Computed values

crystal  symmetry  theory  V/N [Å³ per atom]
ordered KCaAs0.25P0.75  #25  GGA-PBEsol  31.0